[r2SCAN] CuMoO4 (copper molybdenum oxide) (space group P-1, #2): bulk modulus = 80 GPa [expt.: CuMoO4 (γ, P-1): bulk modulus 62 GPa (second-order Birch-Murnaghan fit, B' fixed at 4, high-pressure powder XRD)]
[r2SCAN] Y-Ag-Al compound YAgAl (space group P-62m, #189): bulk modulus = 84 GPa
[r2SCAN] TlBSe3 (space group Cc): bulk modulus = 21 GPa
[r2SCAN] Mn2Rh3Si (manganese rhodium silicide) (space group Cmmm, #65): bulk modulus = 199 GPa
[r2SCAN] Ca-Cu-Zn compound CaCu3Zn2 (space group P6/mmm, #191): bulk modulus = 91 GPa
[r2SCAN] La-Pt-Zn compound LaPt4Zn (space group P-6m2, #187): bulk modulus = 172 GPa
[r2SCAN] Y-Mg-Pt-Ag compound Y3Mg3Pt2Ag (space group P-62m, #189): bulk modulus = 81 GPa
[r2SCAN] Sc-Mg-Pd-Al compound Sc2MgPd4Al (space group P4/mmm, #123): bulk modulus = 125 GPa
[r2SCAN+U] Mg14CoVO16 (magnesium cobalt vanadium oxide) (space group Pmmm, #47): bulk modulus = 170 GPa
[r2SCAN] antiperovskite Sc3InN (space group Pm-3m): bulk modulus = 113 GPa
[r2SCAN+U] Cs2NiF5 (cesium nickel fluoride) (space group P4/mmm, #123): bulk modulus = 26 GPa
[r2SCAN] LaRhIrSnP (space group P4/nmm, #129): bulk modulus = 153 GPa
[r2SCAN+rVV10] AuNbF10 (gold niobium fluoride) (space group P-1, #2): bulk modulus = 14 GPa
[r2SCAN] TiCr3Al2C2 (titanium chromium aluminum carbide) (space group P3m1, #156): bulk modulus = 154 GPa
[r2SCAN] La2MgPd4P3 (lanthanum magnesium palladium phosphide) (space group P-4m2, #115): bulk modulus = 114 GPa
[r2SCAN] Mg3PtAg2 (space group P-3m1): bulk modulus = 88 GPa
[r2SCAN] La-Mg-Ni compound La2MgNi2 (space group P4/mbm, #127): bulk modulus = 57 GPa
[r2SCAN] La-Cu-Au-Ga compound LaCuAu4Ga2 (space group R-3m, #166): bulk modulus = 104 GPa
[r2SCAN] YbRhB4 (ytterbium rhodium boride) (space group Pbam, #55): bulk modulus = 214 GPa
[r2SCAN] Sc5NbN6 (scandium niobium nitride) (space group C2/m, #12): bulk modulus = 233 GPa
[r2SCAN] MgSiAsP (space group I212121, #24): bulk modulus = 72 GPa
[r2SCAN] RhGeTe (space group Pbca, #61): bulk modulus = 119 GPa
[r2SCAN] CaIrCuSi2 (calcium iridium copper silicide) (space group I-4m2, #119): bulk modulus = 125 GPa
[r2SCAN] La2NiRh3Si4 (lanthanum nickel rhodium silicide) (space group P-4m2, #115): bulk modulus = 143 GPa